{"formula": "orthorhombic Ag1 Ni2 Pd1 Sn2", "sg": "Cmmm, no. 65", "xc": "rMS-RPBEl", "density of states N(E) averaged over approximately EF ± 0.2 eV [states/eV per atom]": 0.496}
{"formula": "Ge5STe4", "sg": "R-3m", "xc": "MACE-MPA-0 (machine-learned potential)", "K0 [GPa]": 52}
{"formula": "In2SeCl4", "sg": "I4/mmm", "xc": "PBEsol", "θD from the mean sound velocity [K]": 140.0}
{"formula": "cubic In1 Ni2 Ta1", "sg": "Fm3̄m, no. 225", "xc": "r2SCAN", "volume [Å³ per atom]": 14.4}
{"formula": "HfTi2NbN4", "sg": "Pmm2", "case": "on the lattice of HfZr2NbN4", "xc": "OFR2", "density of states N(E) averaged over approximately EF ± 0.2 eV [states/eV per atom]": 0.503}
{"formula": "monoclinic S5 Se1 Sr6", "sg": "C2/m, no. 12", "case": "+2.25% (001) biaxial strain", "xc": "HSE06", "lowest optical phonon frequency at Γ (imaginary shown as negative) [cm⁻¹]": 89.88}
{"formula": "KLi2As", "sg": "R3m", "xc": "M08-HX", "calculated Eg [eV]": 2.21}
{"formula": "cubic H6 K2 Pd1", "sg": "Fm3̄m, no. 225", "xc": "PBEsol", "lowest optical phonon frequency at Γ (imaginary shown as negative) [cm⁻¹]": 116.0, "average ε∞": 2.951, "polarization-averaged long-wavelength refractive index": 1.718, "birefringence (ne − no)": 0.000}